{"compound": "ordered In0.4Ga0.6Sb", "space_group": "#44", "experimental value": "In0.4Ga0.6Sb (alloy, F-43m): band gap = 0.4 eV (polycrystal, 300 K, electrical and optical)", "method": "DFT (r2SCAN)", "remark": "doubtful: the gap is so narrow that the bands may be crossed or inverted", "calculated E_g [eV]": 0.09}
{"compound": "Cu2SO4", "space_group": "Fddd", "system": "sheet, 1 layer", "method": "vdW-DF2", "CBM effective mass [m_e]": 0.76}